Computed values

Compound  Space group  Case  Method  Result  measured
InBi  P4/nmm  -  PBEsol  cell length a 4.884 Å; unit-cell parameter c 4.910 Å; D_calc 9.179 g/cc; average nearest-neighbor distance ⟨dNN⟩ 3.113 Å; minimum first-shell distance around In 3.113 Å; longest In–neighbour distance in the first coordination sphere 3.853 Å  a = 5.005, c = 4.771 Å (anti-PbO type)
ordered Cd₀.₆Mg₀.₄Te  R3m  +2.4% biaxial strain parallel to (0001)  r2SCAN  cell length a 4.723 Å; unit-cell parameter c 55.34 Å; D_calc 4.771 g/cc; average nearest-neighbor distance ⟨dNN⟩ 2.829 Å; minimum first-shell distance around Te 2.797 Å; longest Te–neighbour distance in the first coordination sphere 2.869 Å  -
ordered Cs₀.₅K₀.₅BaSb  P6̄m2  -  r2SCAN  cell length a 6.121 Å; unit-cell parameter c 15.11 Å; D_calc 4.674 g/cc; average nearest-neighbor distance ⟨dNN⟩ 3.599 Å  -
CdPb₄S₅  I4/mmm  -  HSE06  cell length a 4.186 Å; unit-cell parameter c 29.35 Å; D_calc 7.111 g/cc; average nearest-neighbor distance ⟨dNN⟩ 2.725 Å; minimum first-shell distance around S 2.598 Å; longest S–neighbour distance in the first coordination sphere 3.295 Å  -